DFT results

LAK on r²SCAN geometries run on InGaZnO4 in the amorphous state, O atom (bonded to 2 In and 2 Zn; 3.60 Å from the defect) at interstitial H (charge -1; as a hydroxyl; nearest metals Ga at 2.7 Å, In at 2.8 Å, In at 2.8 Å, Zn at 2.9 Å and In at 2.9 Å) (remark: such values missed their lab check; a learned potential made the glass; it may ionize in a larger cell; metals trap two of the electrons, and in HSE06 such forms are almost never as stable as charge +1) finished: ¹⁷O QCC (C_Q) = 1.99 MHz
LAK on r²SCAN geometries run on Ga2O3 in the amorphous state, O atom (bonded to 3 Ga; 2.67 Å from the defect) at an O vacancy holding two H (charge +2; as one H on metal and a hydroxyl; the missing O was bonded to 3 Ga; nearest metals Ga at 1.8 Å, Ga at 1.9 Å, Ga at 2.2 Å, Ga at 2.8 Å and Ga at 2.9 Å) (remark: such values missed their lab check; a learned potential made the glass) finished: ¹⁷O QCC (C_Q) = 4.80 MHz
LAK on r²SCAN geometries run on In2O3 in the amorphous state, O atom (of a hydroxyl; neighbours In at 2.18 Å (which has 6 O), In at 2.18 Å (5 O), In at 2.57 Å (6 O); H at 0.970 Å; 0.97 Å from the defect) at interstitial H (charge +1; as a hydroxyl; nearest metals In at 2.6 Å, In at 2.6 Å, In at 2.8 Å, In at 2.8 Å and In at 3.5 Å) (remark: such values missed their lab check; a learned potential made the glass) finished: ¹⁷O QCC (C_Q) = -6.25 MHz, EFG asymmetry parameter η = 0.65
HSE06 on r²SCAN geometries run on amorphous In-Ga-Zn-O (In:Ga:Zn = 1:1:4), O atom (neighbours Ga at 1.79 Å (which has 4 O), Zn at 1.93 Å (4 O), Zn at 1.94 Å (4 O); 3.59 Å from the defect) at an O vacancy (charge +2; the missing O was bonded to 1 In, 1 Ga and 2 Zn; nearest metals Ga at 2.0 Å, Zn at 2.1 Å, Zn at 2.6 Å, In at 2.7 Å and Zn at 3.2 Å) (remark: such values missed their lab check; a learned potential made the glass; includes a lasting rearrangement of the glass) finished: ¹⁷O QCC (C_Q) = 5.09 MHz, EFG asymmetry parameter η = 0.60